Simulation summary

- CO_ads → C_ads + O_ads on Ir(211) (O precoverage 3.7 nm⁻²), A = 1.09 nm²: RPBE//rev-vdW-DF2 (remark: not checked against measurements) energy of reaction with all species adsorbed separately 2.22 eV
- amorphous InGaZnO4 of low density (5.24 g/cm³), O atom (bonded to 2 In and 1 Zn; 3.27 Å from the defect) at an O vacancy holding one H (charge -1; as H on metal; the missing O was bonded to 2 Ga and 1 Zn; nearest metals Ga at 1.8 Å, Ga at 1.9 Å, Zn at 2.4 Å, Zn at 3.1 Å and Zn at 3.3 Å): r²SCAN (remark: such values missed their lab check; a learned potential made the glass; metals trap two of the electrons, and in HSE06 such forms are almost never as stable as charge +1) ¹⁷O QCC (C_Q) 4.03 MHz, electric field gradient asymmetry parameter 0.45